Simulation summary

Crystal	Space group	Case	Method	Computed E$_{g}$ (direct) [eV]
Zn$_{2}$As$_{3}$I	C2/c	uniaxial strain ∥ [010]: -1.5%	HSE06@PBE	1.929